Crystal  System  Theory  Remark  Result
Si/Ti-terminated TiSi(210) with one outermost Si atom replaced by Ga  axes b < c < a  rev-vdW-DF2  this method missed its lab check on pure metals  reaction energy of Ga-for-Si substitution by GaH3 gas, with 3/2 H2(g) and solid Si as by-products -0.96 eV; E_seg (vs. equivalent site 5.0 Å deep, negative when this site is preferred) -0.06 eV
one Pd-for-Si substitution 5.1 Å deep in PtSi(011) with Si termination  axes b < a < c  RPBE on rescaled rev-vdW-DF2 geometries  the same calculation in rev-vdW-DF2 missed its lab check on pure metals  substitution energy of Pd for Si relative to bulk Pd and bulk Si 0.90 eV
substitutional Ni on the Si site 0.5 Å below the Si/Ti-terminated C54-TiSi2(131) surface  axes a < b < c, Ni relaxes off the site  rev-vdW-DF2  this method missed its lab check on pure metals; metastable, as a structure with a displaced host atom lies lower  energy of substituting an atom from ferromagnetic solid nickel for silicon, with the removed atom going to solid silicon 0.41 eV; E_seg (vs. equivalent site 4.6 Å deep, negative when this site is preferred) -0.72 eV
Rh(100) with one Rh atom 3.7 Å below the surface replaced by Zr  -  rev-vdW-DF2  this method missed its lab check on pure metals  substitution energy of Zr for Rh relative to bulk Zr and bulk Rh -2.00 eV
Al/Ru-terminated RuAl(110) with one outermost Al atom replaced by Zr  -  RPBE on rescaled rev-vdW-DF2 geometries  the same calculation in rev-vdW-DF2 missed its lab check on pure metals  substitution energy of Zr for Al relative to bulk Zr and bulk Al -0.43 eV; E_seg (vs. equivalent site 4.2 Å deep, negative when this site is preferred) -0.40 eV
one Rh_Si substitutional defect at 4.5 Å depth under the h-MoSi2(10-11) surface with Si termination  -  RPBE on rescaled rev-vdW-DF2 geometries  the same calculation in rev-vdW-DF2 missed its lab check on pure metals  substitution energy of Rh for Si relative to bulk Rh and bulk Si 1.38 eV
substitutional zinc on an tungsten site in a-W4N  mean over sites  PBEsol on r2SCAN geometries  not checked against measurements; a learned potential made the glass  substitution energy with bulk Zn and bulk W as reference states 0.45 eV
Mo(100) with one Mo atom 3.0 Å below the surface replaced by Ag  -  rev-vdW-DF2  this method missed its lab check on pure metals  substitution energy of Ag for Mo relative to bulk Ag and bulk Mo 1.89 eV; E_seg (vs. equivalent site 4.6 Å deep, negative when this site is preferred) -0.11 eV